gold (111) surface, bare before adsorption, with 6.9 × 10¹⁴ O atoms/cm² adsorbed, 0.87 nm² cell by r2SCAN+rVV10 (remark: a rebuilt layer, which a real surface needn't reach; from a provisional projection) => mean ICOHP of the intact Au–Au back bonds before modification, for surface Au bonded to 1 O of the added atoms -0.67 eV, bond-averaged ICOHP for intact back bonds from surface Au with 1 added O to neighboring Au, after modification -0.64 eV